DFT results

[GGA-PBEsol] Li2In2Ta3NbN8 in #21: E_mix (ref. LiInTa2N4 and LiInNb2N4, both I-4m2) = -8.084 meV atom⁻¹
[SevenNet-0 (machine-learned potential)] LiInTaNbN4 in #22: E_mix (ref. LiInTa2N4 and LiInNb2N4, both I-4m2) = -11.70 meV atom⁻¹